| Crystal | Case | Theory | Remark | Result |
|---|---|---|---|---|
| interfacial Cu in the Rh(111)/N-TaN(0001) coincidence interface (N-terminated TaN, WC structure type) | one solute per 1.00 nm² of interface, lattice-matched at 16:13 surface cells with a 13.9° twist, mismatch strain of 1.5% and 1.5% taken up by TaN | DFT (r2SCAN) | not checked against measurements; an idealized interface, with no sites tried inside the TaN; the host has moments that may be an artifact; the fracture surfaces are metastable | free-surface segregation energy from a substitutional site in bulk Rh (negative if bound) (solute on the Rh fracture surface) -0.38 eV |
| SiO2(101) (α-cristobalite, 4.9 single silanols/nm²) | reaction O-Sn(NMe2)3* + H2 → O-SnH(NMe2)2* + HNMe2 (co-reactant's ligand exchange; following O-H* + Sn(NMe2)4 → O-Sn(NMe2)3* + HNMe2; the grafted Sn is bonded to one O of the surface), simulation cell of area 1.63 nm² | r²SCAN+rVV10 | - | H-N distance at the transition state (a bond that the reaction forms) 1.38 Å; Sn-H distance at the transition state (a bond that the reaction forms) 2.23 Å; H-H distance at the transition state (a bond that the reaction breaks) 0.99 Å; Sn-N distance at the transition state (a bond that the reaction breaks) 2.15 Å; lower bound on the transition state's imaginary frequency 1202 cm-1 |